Calculated properties

According to r²SCAN, of the electrons alone, at long wavelengths, orthorhombic SrCeO3 has a linear birefringence of 0.021 and a refr. index of 2.181. According to PBEsol+U, of the electrons alone, at long wavelengths, Magnéli phase V5O9 in P-1 has a linear birefringence of 0.801 and a refr. index of 4.037. At the HSE06, on the structure from r²SCAN, of the electrons alone, at long wavelengths level, Gd3YO6 in R-3 shows a linear birefringence of 0.015 and a refr. index of 1.920. At the r²SCAN, of the electrons alone, at long wavelengths level, CuAlSiO4 in R3c shows a linear birefringence of 0.041 and a refr. index of 1.545. At the HSE06, on the structure from r²SCAN+U, of the electrons alone, at long wavelengths level, KNa2BaFeTi3Si4O18 in P1 shows a linear birefringence of 0.138 and a refr. index of 1.795. According to r²SCAN, of the electrons alone, at long wavelengths, GeSiSe3 in P2_1/c has a linear birefringence of 0.379 and a refr. index of 2.833. At the r²SCAN, of the electrons alone, at long wavelengths level, Sc3O4Cl in Cmcm shows a linear birefringence of 0.045 and a refr. index of 2.023. According to HSE06, on the structure from r²SCAN, of the electrons alone, at long wavelengths, Ba5O(AsO4)3 in P6_3/m has a linear birefringence of 0.012 and a refr. index of 1.692.